Computed values

- Al8C3N4 in R-3m, (10-14) surface, ending in AlN over Al2C: DFT-r2SCAN average surface stress (fxx + fyy)/2 (positive in tension) 3.1 N/m
- CdCu2SiSe3S in #8, In atom occupying a Cd lattice site, in the growth regime where the defect forms most readily: r²SCAN with HSE06 band edges defect formation enthalpy with the Fermi energy at midgap 0.53 eV
- calcite-type CrBO3(01-18) surface, top layer O, then CrBO: r²SCAN+U energy of occupied surface states above the valence band maximum 0.36 eV, energy of the lowest unoccupied surface state below the CBM 0.80 eV, average surface stress (fxx + fyy)/2 (positive in tension) 0.1 N/m
- Mg3Pd4In in I4/mmm, (114) surface, ending in Mg3Pd4In over Mg3Pd4In: DFT-r2SCAN E_vac − EF 4.25 eV
- coesite (SiO2) in #15, F atom occupying an O lattice site, Wyckoff position 8f (0.21, 0.46, 0.98): r²SCAN with HSE06 band edges transition level ε(+/0) measured from the VBM 5.29 eV, transition level ε(+/0) measured down from the CBM 2.42 eV, transition level ε(0/-) measured from the VBM 5.45 eV, transition level ε(0/-) measured down from the CBM 2.25 eV
- 4H-SiC in #186, Ga atom occupying a Si lattice site neighboring a Ga atom occupying a Si lattice site: DFT-HSE06 binding energy for Ga_{Si}^0 + Ga_{Si}^0 -> (Ga_{Si}–Ga_{Si})^0 (positive if bound) 0.22 eV, binding energy for Ga_{Si}^- + Ga_{Si}^0 -> (Ga_{Si}–Ga_{Si})^- (positive if bound) 0.18 eV, binding energy for Ga_{Si}^- + Ga_{Si}^- -> (Ga_{Si}–Ga_{Si})^2- (positive if bound) -0.56 eV
- HgAg2GeTe2S2 in #5, Li atom occupying a Hg lattice site: r²SCAN+rVV10 with HSE06 band edges transition level ε(0/-) measured from the VBM 0.04 eV, transition level ε(0/-) measured down from the CBM 0.82 eV
- alpha-SnO in P4/nmm, Na on Sn's site next to interstitial H: DFT-HSE06 (remark: shallow levels aren't counted) only thermodynamically stable charge state 0 e